At the DFT (r2SCAN) level, WZrSiGe (Pmm2) shows a density of electronic states g(E) within roughly 0.2 eV on either side of the Fermi level of 0.390 states/eV per atom.
At the hybrid DFT (HSE06) level, ordered NbGe0.75Sn0.25 (Pm) shows a density of electronic states g(E) within roughly 0.2 eV on either side of the Fermi level of 0.452 states/eV per atom.
According to DFT (PBEsol), V3Ag (Cmmm) has a density of electronic states g(E) within roughly 0.2 eV on either side of the Fermi level of 1.085 states/eV per atom, an average Fermi velocity of 2.821 10⁵ m/s, a G_Hill of 49.31 GPa, a Young's modulus (Voigt–Reuss–Hill average) of 135.2 GPa, a directionally averaged bare plasma frequency of 4.986 eV and a directionally averaged resistivity–mean free path product of 7.721 10⁻¹⁶ Ω m².
According to DFT (PBEsol), Pd4Zn2CdSn (P4/mmm) has a density of electronic states g(E) within roughly 0.2 eV on either side of the Fermi level of 0.385 states/eV per atom.